Computed values

When cubic TiZrBa2O6 in Fm-3m is calculated with GGA-PBEsol (remark: doubtful: it includes the strain energy of another functional's geometry), the mixing energy relative to BaZrO3 and BaTiO3 in the Pm-3m structure is -3.441 meV/atom.